We ran HSE06 on GaAl2Zn6V3 (C2/m) (pressure: 6 GPa) and found that its calculated energy gap is 0.0 eV.
When Zn2HgCdS4 (P-42m) ([110]–[001] shear strain: +5.4%) is calculated with Hartree-Fock+SOC, the min. optical phonon freq. at Γ (imag. as negative) is 50.30 cm-1.
We ran MACE-MPA-0 (machine-learned potential) on NbCoP (P-62m) and found that its elastic constant C44 is 136.4 GPa, its polycrystalline Poisson's ratio ν (Hill average) is 0.324, its aggregate compressional wave velocity VP is 7.454 km s⁻¹, its transverse wave speed cT in a polycrystalline solid is 3.801 km s⁻¹ and its Debye temperature from elastic constants is 542.4 K.
When Tb2B (R-3m) is calculated with r2SCAN, the formation enthalpy is -0.1 eV/atom.